DFT results

Formula; Symmetry; System; Functional; Remark; Result
P2PdPt3Te6; C2/m; -; r2SCAN; -; "density of states within about 0.4 eV of the Fermi energy 0.337 states/eV per atom; mixing enthalpy with respect to P-3m1 Pd2PTe3 and P-3m1 Pt2PTe3 3.522 meV atom⁻¹"
zeta′-Au5Sn; -; Ir-on-Au substitution (next to 10 Au and 2 Sn), sublattice concentration 1/20; BEEF-vdW; doubtful; density of states within about 0.4 eV of the Fermi energy 0.348 states/eV per atom
1T-niobium diselenide; -; -; r2SCAN+D3(BJ); -; density of states within about 0.4 eV of the Fermi energy 0.527 states/eV per atom
intermetallic CaAg2Zn2; I4/mmm; Au-on-Ag substitution, sublattice concentration 1/10; r2SCAN; -; density of states within about 0.4 eV of the Fermi energy 0.409 states/eV per atom
antiperovskite AlCSm3; -; Si-on-Al substitution, sublattice concentration 1/8; r2SCAN; -; "density of states within about 0.4 eV of the Fermi energy 1.904 states/eV per atom; spin polarization near E_F 52.98 %; cell spin magnetic moment 133.3 Bohr magnetons; highest spin magnetic moment among all atomic sites 5.311 Bohr magnetons"
tantalum tungsten molybdenum selenide (TaWMo2Se8); Cm; -; HSE06+D3(BJ); -; density of states within about 0.4 eV of the Fermi energy 0.221 states/eV per atom
intermetallic La6RhSn2; P31m; neutral Rh interstitial, 27-atom supercell; HSE06; -; density of states within about 0.4 eV of the Fermi energy 0.779 states/eV per atom
titanium vanadium carbide (Ti2VC2); C2/m; neutral vanadium-site vacancy, 30-atom supercell; PBEsol; doubtful: the average over energy may be far from the value at the Fermi level itself, and can even change the other way; density of states within about 0.4 eV of the Fermi energy 0.559 states/eV per atom
BaGa3Al4; P4/mmm; neutral Ga vacancy (5-fold site), 32-atom cell; HSE06; -; density of states within about 0.4 eV of the Fermi energy 0.238 states/eV per atom
RuRh2NiAl4; Amm2; Co substituting for Ni, 1 in 4; SOGGA; -; density of states within about 0.4 eV of the Fermi energy 0.282 states/eV per atom
ThSi2-type YSi2; I41/amd; Gd substituting for Y, 1 in 10; rMS-RPBEl; -; "density of states within about 0.4 eV of the Fermi energy 0.425 states/eV per atom; spin polarization near E_F -1.73 %; cell spin magnetic moment 6.948 Bohr magnetons; highest spin magnetic moment among all atomic sites 6.838 Bohr magnetons"
intermetallic HfZrCr4; F-43m; -; BLYP; -; density of states within about 0.4 eV of the Fermi energy 0.901 states/eV per atom
OP2S3Sc6; P-1; Sb-on-P substitution, sublattice concentration 1/6; SOGGA11; doubtful: the average over energy may be far from the value at the Fermi level itself, and can even change the other way; density of states within about 0.4 eV of the Fermi energy 0.421 states/eV per atom
TiBiSe2; P-6m2; neutral Ti-on-Bi antisite, 36-atom cell; PBEsol; -; "density of states within about 0.4 eV of the Fermi energy 0.617 states/eV per atom; spin polarization near E_F 9.93 %; highest spin magnetic moment among all atomic sites 0.840 Bohr magnetons"
Br2Nb6Pd3S16; P1; pair in the middle configuration; HSE06+D3(BJ); -; density of states within about 0.4 eV of the Fermi energy 0.163 states/eV per atom
Zr2InAl; I4/mmm; -; PBEsol; -; density of states within about 0.4 eV of the Fermi energy 0.681 states/eV per atom